Simulation summary

When the FeB-type ZrGe (110)/cubic Si (100) interface is calculated with r²SCAN+rVV10 with HSE06 band edges (remark: this method failed a lab check: a barrier's change between two metals on one substrate), the E_c − E_F at the interface is 0.516 eV and the E_F − E_v at the interface is 0.600 eV.
When a pyroxene-type BiGaO3 (001)/tetragonal SnO (001) stack is calculated with r²SCAN+rVV10 with HSE06 band edges, the valence band offset ΔE_v (positive if lower in SnO) is -2.36 eV and the conduction band offset ΔE_c (positive if lower in SnO) is 0.342 eV.
When an orthorhombic Ca2Ge (100)/rock-salt MgO (100) stack is calculated with r²SCAN+rVV10 with HSE06 band edges, the valence band offset ΔE_v (positive if lower in MgO) is 4.43 eV and the conduction band offset ΔE_c (positive if lower in MgO) is -1.57 eV.
When Cmcm BaPd(010) on I4122 CdAs2(110) is calculated with r²SCAN+rVV10, the shortest distance across the interface is 2.58 angstrom and the interface dipole potential is -1.47 eV.
We ran r²SCAN on BiGaO3 [Pcca] and found that its bulk modulus K is 94 GPa.
We ran r²SCAN+rVV10 on Pm-3m MgPd(110) on Fd-3m Gd2Sn2O7(110) and found that its shortest distance across the interface is 1.97 angstrom and its interface dipole potential is 0.807 eV.
We ran r²SCAN on Heusler Fe2VSi(211) surface and found that its surface energy σ is 2.72 J m⁻².
When a body-centered tetragonal In (001)/orthorhombic Nb5B6 (010) junction is calculated with r²SCAN+rVV10, the work of separation per unit area is 3.46 J m⁻², the shortest distance across the interface is 2.83 angstrom and the work function of In minus that of Nb5B6 is -0.205 eV.
We ran r²SCAN on rock-salt thorium(IV) carbide and found that its epitaxial strain on 4H-SiC(0001) at the optimal symmetry-conserving lattice match is 6.3 %, its area of the smallest cell lattice-matched to 4H-SiC(0001) to within 2% is 82 Å², its epitaxial strain on 4H-SiC(0001) at the optimal symmetry-conserving simple lattice match is 18.9 % and its lattice mismatch strain on 4H-SiC(0001) (best simple match) is 14.8 %.
We ran r²SCAN+rVV10 on a cubic Nb3Ge (110)/orthorhombic Ca2Ga2O5 (010) junction (remark: this method failed a lab check: work of separation) and found that its work of separation per unit area is 3.07 J m⁻².
We ran r²SCAN+rVV10 on SrPd2P2 [I4/mmm] and found that its shear modulus is 56 GPa and its Young modulus is 146 GPa.
When a cubic FeNi3 (100)/vacancy-ordered double perovskite Cs2ZrCl6 (100) junction is calculated with r²SCAN+rVV10, the shortest distance across the interface is 2.39 angstrom and the interface dipole potential is 1.58 eV.